Calculated properties

IrTe3 (Pca21) was studied in r2SCAN+rVV10, where its formation energy from the elements equals -0.27 eV atom⁻¹.
Within r2SCAN, Ni4SiTe2 (R-3m) is found to have a formation energy from the elements of -0.29 eV atom⁻¹.
Within r2SCAN+rVV10, MgAgAs-type LuPtSb is found to have a formation energy from the elements of -1.30 eV atom⁻¹.
YTa3O6 (C2/m) was studied in r2SCAN, where its formation energy from the elements equals -2.73 eV atom⁻¹.
PS2 (P-3m1) was studied in r2SCAN+rVV10, where its formation energy from the elements equals -0.04 eV atom⁻¹.
Within r2SCAN, Cs6Cu2Si2Te7Se (Pm) is found to have a formation energy from the elements of -0.83 eV atom⁻¹.
Within r2SCAN+rVV10, As2Te2Se (P21) is found to have a formation energy from the elements of -0.01 eV atom⁻¹.
Within r2SCAN, Ru3OsGa4Al4 (P3_212) is found to have a formation energy from the elements of -0.56 eV atom⁻¹.
Lu3HfN4 (Pm-3m) was studied in r2SCAN, where its formation energy from the elements equals -2.04 eV atom⁻¹.
Os2TaAl (Fm-3m) was studied in r2SCAN+rVV10, where its formation energy from the elements equals -0.64 eV atom⁻¹.
BiC2H2TeCl (P3) was studied in rev-vdW-DF2, where its formation energy from the elements equals -0.33 eV atom⁻¹.
Sr2Mn2BiSbH2 (P4mm) was studied in HSE06, where its formation energy from the elements equals -0.68 eV atom⁻¹.
Bi12WMo3Te2O36 (P1) was studied in r2SCAN, where its formation energy from the elements equals -1.58 eV atom⁻¹.
K5CuO4 (P21/c) was studied in r2SCAN+U, where its formation energy from the elements equals -1.19 eV atom⁻¹.
BaCaMgWN4 (P-1) was studied in r2SCAN, where its formation energy from the elements equals -1.15 eV atom⁻¹.
Within r2SCAN+rVV10, InNbO3 (R-3) is found to have a formation energy from the elements of -2.31 eV atom⁻¹.